Calculated properties

formula & symmetry & system & theory & remark & result & expt. \\
\hline
CoSBr & - & 2D slab & LDA & - & electron work function 5.71 eV & - \\
AgGeN & P63mc & - & PBE & - & mean atomic volume 14.6 A^3/atom & - \\
tetragonal Ca$_2$Pb$_3$Sn$_3$ & P$\bar{4}$m2, #115 & +1.5% isotropic strain within the (001) plane & PET-OMAD-S (machine-learned potential) & - & mean atomic volume 27.6 A^3/atom & - \\
NiAg & R-3m & - & PBE & - & DOS at E$_F$ 1.030 states/eV per atom; average band velocity magnitude at E$_F$ 3.220 10⁵ m/s & - \\
Ge2NF & Aem2 & at 3 GPa & rev-vdW-DF2 & - & unit-cell parameter a 7.642 angstrom; length of lattice vector b 5.391 angstrom; c-axis length 5.477 angstrom; volumetric mass density 5.248 g/cm^3; mean nearest-neighbor separation 2.000 angstrom; smallest first-neighbour distance of germanium 1.951 angstrom & - \\
rhombohedral CSi$_{13}$ & R3, #146 & - & LDA & - & theoretical smallest direct gap 1.261 eV & - \\
rhombohedral FeNi & R$\bar{3}$m, #166 & - & PBEsol & - & magnetic moment 1.54 μ_B/atom & Fe0.5Ni0.5 (alloy, Fm-3m): saturation moment per atom 1.56 μB (single crystal, 300 K, disordered, volume magnetization) \\
1T-SnSe2 & P-3m1 & +2.25% uniaxial strain along [11-20], other dimensions held & revPBE+D3(BJ) & - & energy difference ΔE with respect to the unstrained lattice 4.159 meV/atom; uniaxial normal stress (compression negative) 2.321 GPa & - \\
cubic Li$_3$NbS$_4$ & P$\bar{4}$3m, #215 & - & PBE & - & incompressibility 12 GPa & - \\
Cs2Li3MnO4 & Ibam & - & PBE+U & - & magnetic moment 0.00 μ_B/atom & - \\
rhombohedral SbInSe$_2$Te & R3m, #160 & - & PBE+D3(BJ) & - & volumetric mass density 6.309 g/cm^3; mean nearest-neighbor separation 2.854 angstrom; unit-cell parameter a 4.121 angstrom; average distance from the In site to its 6 nearest neighbors 2.898 angstrom & - \\
rhombohedral PbCdSeTe & R3m, #160 & - & LDA & - & frequency of the lowest Γ-point optical mode (negative values denote imaginary frequencies) 59.66 cm-1 & - \\
tetragonal PbBiInTe$_4$ & I$\bar{4}$m2, #119 & - & PET-MAD-S 1.6 (machine-learned potential) & - & mean atomic volume 35.6 A^3/atom & - \\
trigonal CaCd$_2$Zn$_3$O$_6$ & P3m1, #156 & - & HSE06@PBE & - & theoretical smallest direct gap 1.731 eV & - \\
rhombohedral ZrSi$_4$C$_5$ & R3m, #160 & - & PBE & - & formation energy from the elements -0.12 eV/atom & - \\
BaSrZr2O6 & Cmcm & -0.8% biaxial strain in the (001) plane & mBJ & - & electron effective mass m* 0.68 m_e & - \\
orthorhombic W$_4$Ni$_3$ & Fmm2, #42 & - & EAM (force field) & doubtful: it relaxed to a cell whose proportions differ from the given one's by over 8% & mean atomic volume 14.4 A^3/atom & - \\
Ga4Se3S & P3m1 & -4.5% biaxial strain in the (0001) plane, other dimensions held & LDA & - & electron effective mass m* 0.40 m_e & - \\
rhombohedral MnFeCo$_3$Ni$_3$ & R$\bar{3}$m, #166 & - & PBE & doubtful: it includes the strain energy of another functional's geometry & formation energy from the elements -0.01 eV/atom & - \\
NiSi2 & Fm-3m & -4.5% uniaxial strain along [001], other dimensions held & PBE & - & theoretical bandgap 0.00 eV & - \\
Cd4SSeTe2 & P3m1 & - & PBE & - & formation energy from the elements -0.53 eV/atom & - \\
Ni4GeSi3 & R3 & -1.2% biaxial strain in the (0001) plane & r2SCAN & - & mean atomic volume 11.4 A^3/atom & - \\
orthorhombic ordered SnS$_{1.5}$Se$_{0.5}$ & Ima2, #46 & -1% isotropic strain within the (001) plane & SevenNet-0 (machine-learned potential) & - & mean atomic volume 25.1 A^3/atom & - \\
trigonal Sn$_3$SeTe$_2$ & P$\bar{3}$m1, #164 & - & r2SCAN & - & frequency of the lowest Γ-point optical mode (negative values denote imaginary frequencies) -49.52 cm-1 & - \\